Computed values

DFT (r2SCAN) predicts that Cu replacing Si at the (211) twin in C11b-structured WSi2 (substituting on the most compressed Si site, one solute atom per 0.85 nm²) (remark: not checked against measurements; the solute relaxes over 1 Å off that site) has a segregation energy relative to a substitutional site in bulk WSi2 (negative = favorable segregation) of -0.64 eV. RPBE predicts that S_W substitutional defect at the coincidence-site interface of tetragonal-phase WSi2(110) and Ti-terminated TiN(111) (one solute atom per 0.71 nm², matched at 4:9 surface cells, rotated by 0.2°, TiN strained by 1.2% and 0.4%) (remark: not checked against measurements; an idealized interface, with no sites tried inside the TiN; the solute relaxes over 1 Å off that site) has an E_seg,min (from a substitutional site in bulk WSi2, negative if bound) of -3.04 eV.